At the HSE06 level, BaBi₃ (Pm-3m) (remark: doubtful) shows a mean Fermi speed of 7.992 10⁵ m/s.
According to r2SCAN, Cd3Hg2S4Se (I-4m2) has a ΔE_f of -0.59 eV per atom.